Simulation summary

Within a collision-limit estimate on r²SCAN-D4//PBE0-D3(BJ), the gas-phase reaction SnF2Cl2 → SnF2Cl + Cl (remark: not checked against measurements) is found to have an upper bound on log10(k∞/s⁻¹) at 200 °C of -20.5, an upper bound on log10(k∞/s⁻¹) at 300 °C of -14.0 and an upper bound on log10(k∞/s⁻¹) at 400 °C of -9.3.
the gas-phase reaction MoEt5 → MoEt4 + Et was studied in a collision-limit estimate on ωB97M(2)//PBE0-D3(BJ) (remark: not checked against measurements), where its upper bound on log10(k∞/s⁻¹) at 200 °C equals 6.2, its upper bound on log10(k∞/s⁻¹) at 300 °C equals 8.8 and its upper bound on log10(k∞/s⁻¹) at 400 °C equals 10.5.
Within a collision-limit estimate on r²SCAN-D4//PBE0-D3(BJ), the gas-phase reaction Pt(acnac)2 → Pt(acnac) + acnac (acnac: 4-methylamino-3-penten-2-onato) (remark: not checked against measurements) is found to have an upper bound on log10(k∞/s⁻¹) at 200 °C of -29.0, an upper bound on log10(k∞/s⁻¹) at 300 °C of -20.0 and an upper bound on log10(k∞/s⁻¹) at 400 °C of -13.7.
Within a collision-limit estimate on ωB97M-V//PBE0-D3(BJ), the gas-phase reaction PPhCl2 → PCl2 + Ph (remark: not checked against measurements) is found to have an upper bound on log10(k∞/s⁻¹) at 200 °C of -17.9, an upper bound on log10(k∞/s⁻¹) at 300 °C of -11.4 and an upper bound on log10(k∞/s⁻¹) at 400 °C of -6.8.
the gas-phase reaction PtF4 → PtF3 + F was studied in a collision-limit estimate on r²SCAN-D4//PBE0-D3(BJ) (remark: not checked against measurements; spin-orbit coupling is treated only roughly), where its upper bound on log10(k∞/s⁻¹) at 200 °C equals -19.4, its upper bound on log10(k∞/s⁻¹) at 300 °C equals -13.0 and its upper bound on log10(k∞/s⁻¹) at 400 °C equals -8.5.
the gas-phase reaction GeMe3(OSiH3) → GeMe2(OSiH3) + Me was studied in a collision-limit estimate on r²SCAN-D4//PBE0-D3(BJ) (remark: not checked against measurements), where its upper bound on log10(k∞/s⁻¹) at 200 °C equals -15.8, its upper bound on log10(k∞/s⁻¹) at 300 °C equals -9.8 and its upper bound on log10(k∞/s⁻¹) at 400 °C equals -5.7.
the gas-phase reaction BiMe2(SiH3) → BiMe2 + SiH3 was studied in a collision-limit estimate on ωB97M(2)//PBE0-D3(BJ) (remark: not checked against measurements), where its upper bound on log10(k∞/s⁻¹) at 200 °C equals -6.7, its upper bound on log10(k∞/s⁻¹) at 300 °C equals -2.4 and its upper bound on log10(k∞/s⁻¹) at 400 °C equals 0.6.
the gas-phase reaction Si(iBu)(OMe)3 → Si(OMe)3 + iBu was studied in a collision-limit estimate on ωB97M-V//PBE0-D3(BJ) (remark: not checked against measurements), where its upper bound on log10(k∞/s⁻¹) at 200 °C equals -23.7, its upper bound on log10(k∞/s⁻¹) at 300 °C equals -16.0 and its upper bound on log10(k∞/s⁻¹) at 400 °C equals -10.5.
Within a collision-limit estimate on ωB97M(2)//PBE0-D3(BJ), the gas-phase reaction Sn(NMe2)3(OiPr) → Sn(NMe2)3 + OiPr (remark: not checked against measurements) is found to have an upper bound on log10(k∞/s⁻¹) at 200 °C of -15.8, an upper bound on log10(k∞/s⁻¹) at 300 °C of -9.5 and an upper bound on log10(k∞/s⁻¹) at 400 °C of -5.1.
the gas-phase reaction WCl5(OEt) → WCl5 + OEt was studied in a collision-limit estimate on PBE0-D3(BJ) (remark: not checked against measurements; spin-orbit coupling is treated only roughly), where its upper bound on log10(k∞/s⁻¹) at 200 °C equals -8.7, its upper bound on log10(k∞/s⁻¹) at 300 °C equals -3.7 and its upper bound on log10(k∞/s⁻¹) at 400 °C equals -0.2.
the gas-phase reaction Ti(NMe2)3(SH) → Ti(NMe2)3 + SH was studied in a collision-limit estimate on ωB97M-V//PBE0-D3(BJ) (remark: not checked against measurements; unsure, as CCSD(T) disagrees), where its upper bound on log10(k∞/s⁻¹) at 200 °C equals -20.4, its upper bound on log10(k∞/s⁻¹) at 300 °C equals -13.9 and its upper bound on log10(k∞/s⁻¹) at 400 °C equals -9.2.
the gas-phase reaction NbCl4I → NbCl4 + I was studied in a collision-limit estimate on ωB97M(2)//PBE0-D3(BJ) (remark: not checked against measurements), where its upper bound on log10(k∞/s⁻¹) at 200 °C equals 0.6, its upper bound on log10(k∞/s⁻¹) at 300 °C equals 3.4 and its upper bound on log10(k∞/s⁻¹) at 400 °C equals 5.3.
Within a collision-limit estimate on ωB97M(2)//PBE0-D3(BJ), the gas-phase reaction Ir(acac)3 → Ir(acac)2 + acac (acac: acetylacetonato) (remark: not checked against measurements) is found to have an upper bound on log10(k∞/s⁻¹) at 200 °C of -14.4, an upper bound on log10(k∞/s⁻¹) at 300 °C of -7.9 and an upper bound on log10(k∞/s⁻¹) at 400 °C of -3.4.
Within a collision-limit estimate on ωB97M(2)//PBE0-D3(BJ), the gas-phase reaction GaH2(OMe) → GaH2 + OMe (remark: not checked against measurements) is found to have an upper bound on log10(k∞/s⁻¹) at 200 °C of -25.9, an upper bound on log10(k∞/s⁻¹) at 300 °C of -18.3 and an upper bound on log10(k∞/s⁻¹) at 400 °C of -12.9.
the gas-phase reaction [GaBr3]2 → 2 GaBr3 was studied in a collision-limit estimate on r²SCAN-D4//PBE0-D3(BJ) (remark: not checked against measurements), where its upper bound on log10(k∞/s⁻¹) at 200 °C equals 9.3, its upper bound on log10(k∞/s⁻¹) at 300 °C equals 11.0 and its upper bound on log10(k∞/s⁻¹) at 400 °C equals 12.2.
the gas-phase reaction YCl3(PMe3) → YCl3 + PMe3 was studied in a collision-limit estimate on ωB97M-V//PBE0-D3(BJ) (remark: not checked against measurements), where its upper bound on log10(k∞/s⁻¹) at 200 °C equals 2.8, its upper bound on log10(k∞/s⁻¹) at 300 °C equals 5.5 and its upper bound on log10(k∞/s⁻¹) at 400 °C equals 7.4.
Within a collision-limit estimate on ωB97M-V//PBE0-D3(BJ), the gas-phase reaction CrO2(NMe2)2 → CrO2(NMe2) + NMe2 (remark: not checked against measurements; unsure, as CCSD(T) disagrees) is found to have an upper bound on log10(k∞/s⁻¹) at 200 °C of -2.5, an upper bound on log10(k∞/s⁻¹) at 300 °C of 1.5 and an upper bound on log10(k∞/s⁻¹) at 400 °C of 4.2.
Within a collision-limit estimate on CCSD(T)//PBE0-D3(BJ), the gas-phase reaction GeCpCl3 → GeCl3 + Cp (remark: not checked against measurements) is found to have an upper bound on log10(k∞/s⁻¹) at 200 °C of -9.6, an upper bound on log10(k∞/s⁻¹) at 300 °C of -4.5 and an upper bound on log10(k∞/s⁻¹) at 400 °C of -0.8.
the gas-phase reaction LaCp2(NMe2) → LaCp2 + NMe2 was studied in a collision-limit estimate on CCSD(T)//PBE0-D3(BJ) (remark: not checked against measurements; a large T1 diagnostic), where its upper bound on log10(k∞/s⁻¹) at 200 °C equals -19.5, its upper bound on log10(k∞/s⁻¹) at 300 °C equals -12.8 and its upper bound on log10(k∞/s⁻¹) at 400 °C equals -8.1.
the gas-phase reaction BiCl2Br → BiCl2 + Br was studied in a collision-limit estimate on r²SCAN-D4//PBE0-D3(BJ) (remark: not checked against measurements), where its upper bound on log10(k∞/s⁻¹) at 200 °C equals -11.9, its upper bound on log10(k∞/s⁻¹) at 300 °C equals -7.0 and its upper bound on log10(k∞/s⁻¹) at 400 °C equals -3.5.
the gas-phase reaction [CdCl2]2 → 2 CdCl2 was studied in a collision-limit estimate on ωB97M(2)//PBE0-D3(BJ) (remark: not checked against measurements), where its upper bound on log10(k∞/s⁻¹) at 200 °C equals 6.0, its upper bound on log10(k∞/s⁻¹) at 300 °C equals 7.8 and its upper bound on log10(k∞/s⁻¹) at 400 °C equals 9.1.
Within a collision-limit estimate on ωB97M(2)//PBE0-D3(BJ), the gas-phase reaction Cu(nacnac)(C2H4) → Cu(nacnac) + C2H4 (nacnac: N,N'-dimethyl-2,4-pentanediiminato) (remark: not checked against measurements) is found to have an upper bound on log10(k∞/s⁻¹) at 200 °C of 2.6, an upper bound on log10(k∞/s⁻¹) at 300 °C of 5.3 and an upper bound on log10(k∞/s⁻¹) at 400 °C of 7.3.
Within a collision-limit estimate on r²SCAN-D4//PBE0-D3(BJ), the gas-phase reaction Ba(tfac)2 → Ba(tfac) + tfac (tfac: trifluoroacetylacetonato) (remark: not checked against measurements) is found to have an upper bound on log10(k∞/s⁻¹) at 200 °C of -31.6, an upper bound on log10(k∞/s⁻¹) at 300 °C of -22.5 and an upper bound on log10(k∞/s⁻¹) at 400 °C of -16.2.
the gas-phase reaction GeMe3(CF3) → GeMe3 + CF3 was studied in a collision-limit estimate on ωB97M-V//PBE0-D3(BJ) (remark: not checked against measurements), where its upper bound on log10(k∞/s⁻¹) at 200 °C equals -19.1, its upper bound on log10(k∞/s⁻¹) at 300 °C equals -12.4 and its upper bound on log10(k∞/s⁻¹) at 400 °C equals -7.7.